Calculated properties

the reaction Ir(Me-amd)(CO)2* → Ir(CO)2* + Me-amd* on Ir(111) precovered with 11.2 Al per nm² (1.61 nm² cell, Me-amd: N,N'-dimethylacetamidinate) was studied in rev-vdW-DF2 (remark: this method missed its lab check on clean surfaces' barriers; the surface itself rearranges; an adsorbed state may be short-lived; the search may have missed a lower arrangement of the layer), where its activation energy from the adsorbed reactant equals 0.12 eV.